First-principles data

C replacing Si at the C-core 30-degree Shockley partial dislocation in the basal plane of hexagonal silicon carbide in P63mc (4H polytype, Burgers vector 1/3⟨1-100⟩, line along ⟨11-20⟩, glide plane (0001), core structure: glide set, with its core atoms paired along the line, one defect per 12.3 Å of line) was studied in HSE06 on r²SCAN geometries (remark: the same calculation in r2SCAN missed its lab check in Si), where its binding energy to the dislocation (positive if they attract, charge 0) equals 0.64 eV.

Within r2SCAN meta-GGA, an In atom (bonded to 5 O and 1 H; to 5 O without the defect; 1.88 Å from the defect) at an O vacancy holding one H (charge -1; as H on metal; the missing O was bonded to 1 In and 2 Zn; nearest metals Zn at 1.6 Å, Zn at 1.8 Å, In at 1.8 Å, In at 2.8 Å and Zn at 2.8 Å) in amorphous phase of In-Ga-Zn-O with 1:1:4 cation stoichiometry (remark: not checked against measurements; a learned potential made the glass; metals trap two of the electrons, and in HSE06 such forms are almost never as stable as charge +1; without the cell's charged background, about 0.2 eV higher per unit of positive charge; with the core hole its sign may differ) is found to have an initial-state In 1s binding-energy shift (relative to its element's mean in the defect-free film) of 0.10 eV and an initial-state In 1s binding-energy shift (relative to the same atom without the defect) of -0.10 eV.

An In atom (bonded to 5 O; 3.61 Å from the defect) at an O vacancy with one H 3.4 Å away (charge -1; as H on metal; the missing O was bonded to 2 Ga and 2 Zn; the metals nearest to the vacant site are Zn at 1.3 Å, Zn at 1.6 Å, Ga at 2.3 Å, In at 2.8 Å and Ga at 3.2 Å) in melt-quenched amorphous InGaZnO4 (quench rate 3 K/ps) was studied in HSE06 on r²SCAN geometries (remark: such values missed their lab check, which had only other elements; a learned potential made the glass; it may ionize in a larger cell; metals trap two of the electrons, and in HSE06 such forms are almost never as stable as charge +1), where its quadrupole coupling C_Q of ¹¹⁵In equals 230 MHz.

Within ωB97M-V//ωB97X-D3(BJ), the gas-phase dissociation AsMe2(SiMe3) → AsMe2 + SiMe3 (remark: not checked against measurements) is found to have a bond dissociation energy at 0 K of 2.87 eV.